baddeleyite (O2Zr), substitutional Cl on the O site (Cl_{O}), charge state +1, 3-fold coordinated O site, C1 symmetry | PBEsol at r2SCAN's lattice | mean Cl–Zr distance (defect Cl to 2 Zr neighbours) 2.432 Å